Computed values

## Pd6PbSb in C2/m, C2/m order
MACE-MPA-0 (machine-learned potential) results
transverse speed of sound in a polycrystal: 1.846 km/s
elastic Debye temperature: 239.9 K

## Al8GaInAs4Sb6 in #6
B1WC results
onset of strong absorption (10 per μm): 2.667 eV
reflectance at 589 nm: 31.36 %
refractive index at 589 nm: 3.542
extinction coefficient at 589 nm: 0.114
refractive index at 193 nm: 1.162
extinction coefficient at 193 nm: 2.630

## SnTeS4 in P-1, -0.5% biaxial strain in the (100) plane
r²SCAN+D3(BJ) results
hole mass (harmonic mean over directions): 0.956 m_e
energy relative to the unstrained cell: 0.312 meV/atom
mean in-plane stress, positive in tension: -0.352 GPa

## GaNi2Co in #123
r2SCAN results
density of states within about 0.2 eV of the Fermi level: 0.586 states/eV per atom
mean Fermi velocity: 2.854 10⁵ m/s
spin polarisation near the Fermi level: -62.67 %
shear modulus (Hill average): 85.10 GPa
Young's modulus (Hill average): 222.4 GPa
elastic constant C11: 256.6 GPa

## YScPt2 in P4/mmm
r2SCAN results
elastic Debye temperature: 238.6 K

## Ga2Zn3Se6 in #146, (10-10) plane strained biaxially by +2%
PBEsol results
volume: 24.0 Å³ per atom

## SnMn3 in #194, [0001]–[1-100] shear strain: +3.6%
LDA results
calculated band gap: 0.00 eV

## NbMoSi in Pnma, at 15 GPa
PBEsol+DMFT results
largest lasting moment of a d shell in the paramagnet: 0.093 μB
largest instantaneous moment of a d shell: 1.716 μB
mass enhancement of the quasiparticles: 1.105

## VWNb2Se8 in #65
PBEsol results
volume: 21.5 Å³ per atom

## monoclinic wolframite NbScO4
PBEsol results
elastic Debye temperature: 543.1 K

## Na3N in #221
CHGNet 0.3.0 (machine-learned potential) results
shear modulus (Hill average): 6.58 GPa
Young's modulus (Hill average): 18.51 GPa
elastic constant C11: 52.83 GPa
elastic constant C12: 23.17 GPa
elastic constant C44: 3.55 GPa
Poisson's ratio (Hill average): 0.407

## AlGa3As4 in #156
PBEsol results
calculated smallest direct gap: 0.587 eV
measured: Ga0.75Al0.25As (alloy, F-43m): band gap 1.81 eV (film, 300 K, direct, reflectivity)

## Cd7Se3Te4 in #160, [1-100]–[0001] shear strain: +2.4%
HSE06 results
calculated smallest direct gap: 1.021 eV

## GaRh2Fe in #123
RPA@PBEsol results
remark: doubtful: it includes the strain energy of another functional's geometry
formation energy: -0.48 eV per atom

## MnPdNi5 in Imm2
r2SCAN results
calculated band gap: 0.00 eV

## Au3InO6 in #2
r2SCAN results
bulk modulus: 117 GPa

## AlBa2P2 in #36, fixed Ba2InP2 cell
HSE06 results
calculated band gap: 0.00 eV

## Co6MoTi in #225
PBEsol results
volume: 11.0 Å³ per atom

## Mo2STe3 in #156, P3m1 ordering, 18% unlike pairs
LAK results
remark: doubtful: it includes the strain energy of another functional's geometry
formation energy: -0.35 eV per atom

## Al4CuPt2 in #139
r2SCAN results
bulk modulus: 134 GPa

## Pt2La2SiGe3 in #38, +1.5% [001] uniaxial strain
PET-OMat-S (machine-learned potential) results
volume: 21.2 Å³ per atom

## CoPd7 in Fm-3m, on the lattice of CoFe7
r²SCAN+rVV10 results
net magnetic moment: 0.52 μB per atom

## SnBa6O8 in #225, (001) plane strained biaxially by +3%
PET-MAD-S 1.6 (machine-learned potential) results
energy relative to the unstrained cell: 15.84 meV/atom
mean in-plane stress, positive in tension: 3.816 GPa

## Sn6TeSe in Pmm2, +1.6% biaxial strain in the (010) plane, other dimensions held
PET-OMAD-S (machine-learned potential) results
energy relative to the unstrained cell: 5.770 meV/atom
mean in-plane stress, positive in tension: 1.909 GPa